First-principles data

r2SCAN gives a pair of substitutional molybdenum (replacing copper) and interstitial hydrogen atoms in Cu (copper) (space group Fm3̄m, cubic) (108-site supercell, 1.80 Å apart, sharing 3 host neighbours, H beside 3 Cu) a V_rel(pair) − ΣV_rel(isolated defects) of 1.5 Å³, a greatest distance moved by a host atom of 0.16 Å, a Mo Bader charge of 0.62 e, a d_min(Mo-Cu) of 2.56 Å, a displacement of Mo from the ideal lattice site of 0.05 Å and a H Bader charge of -0.33 e.